{"compound": "HgCd4Te5", "space_group": "R3m", "method": "PBEsol", "formation energy [eV/atom]": -0.33}
{"compound": "Sr4SbAsBr2", "space_group": "P21/m", "method": "r2SCAN", "formation energy [eV/atom]": -1.82}
{"compound": "PbBiSe2F", "space_group": "P4/nmm", "method": "r2SCAN", "formation energy [eV/atom]": -1.10}
{"compound": "Pd2NiSiGe2", "space_group": "P-4m2", "method": "PBEsol", "formation energy [eV/atom]": -0.37}
{"compound": "LuAg2", "space_group": "P6/mmm", "method": "HSE06", "formation energy [eV/atom]": -0.22}
{"compound": "langasite-type Ca3Ga3Si2TaO14", "method": "SCAN+rVV10", "remark": "doubtful: it includes the strain energy of another functional's geometry", "formation energy [eV/atom]": -2.98}
{"compound": "FePd5", "space_group": "Cmmm", "method": "PET-OMat-S (machine-learned potential)", "formation energy [eV/atom]": -0.10}
{"compound": "ZrSn2S3Se3", "space_group": "R3", "method": "MACE-MPA-0 (machine-learned potential)", "remark": "doubtful: it includes the strain energy of another functional's geometry", "formation energy [eV/atom]": -0.67}
{"compound": "YCu3P2", "space_group": "P-3m1", "method": "PET-OMat-S (machine-learned potential)", "formation energy [eV/atom]": -0.57}
{"compound": "C6H2Br4", "space_group": "P21/c", "method": "HSE06+D3(BJ)", "remark": "doubtful: it includes the strain energy of another functional's geometry", "formation energy [eV/atom]": 0.01}
{"compound": "NbMoAl6", "space_group": "P4/mmm", "method": "MACE-MPA-0 (machine-learned potential)", "formation energy [eV/atom]": -0.38}
{"compound": "InGa2AlP4", "space_group": "P-42m", "method": "PET-OMat-S (machine-learned potential)", "formation energy [eV/atom]": -0.41}